First-principles data

Task: estimate the r²SCAN result for a (012) slab of BeTiSi (Pnma).
Answer: E_vac − EF 4.38 eV

Q: What does r2SCAN+U give for Be3Cu2O5 (I-4m2)?
A: The energy above the lowest-energy combination of other phases is 30 meV atom⁻¹.

Q: What does r²SCAN give for HfTh3O8 (Pm-3m)?
A: The V/N is 13.7 Å^3/atom.

Task: estimate the HSE result for In4ZnCdLi4Se4S6 (P21/m).
Answer: calculated E_gap 2.39 eV

Measurements on Tl2S (R-3) find a band gap of 1.0 eV (approximate).
Task: estimate the HSE result for Tl2S (P63/mmc).
Answer: calculated E_gap 0.15 eV

Q: What does r²SCAN give for Cr6C5 (C2/m)?
A: The mass per unit volume is 5.87 g/cm³, the energy above the lowest-energy combination of other phases is 38 meV atom⁻¹, the cohesive energy (E_coh) is 5.33 eV atom⁻¹ and the density of states at the Fermi level is 0.47 per eV per atom.

Experiment gives TiO2 (phase not stated) a formation enthalpy of -944.7 kJ/mol, or -3.264 eV/atom (298 K).
Task: estimate the r2SCAN+U+rVV10 result for titania-B.
Answer: formation enthalpy -3.29 eV atom⁻¹

Q: What does r2SCAN+rVV10 give for dicalcium nitride (Pa-3)?
A: The mass per unit volume is 2.76 g/cm³ and the cohesive energy (E_coh) is 3.66 eV atom⁻¹.

Task: estimate the r²SCAN result for a (100) slab of Al3Ga2ZnIr6 (Immm).
Answer: ΔE_ads of undissociated H2O at the r²SCAN level -0.55 eV

Task: estimate the r²SCAN result for Sc2TeS2 (Fddd) (elements: metals) (remark: another defect is cheaper).
Answer: lowest energy change on exchanging the positions of two dissimilar atoms 6.47 eV

Task: estimate the r²SCAN result for a (011) slab of HfCoLa2O6 (P21/c).
Answer: energy of adsorption of H2O using the density functional chosen for this attempt -0.91 eV

Q: What does r²SCAN give for Ba2In2O5 (Ima2)?
A: The K0 is 103 GPa.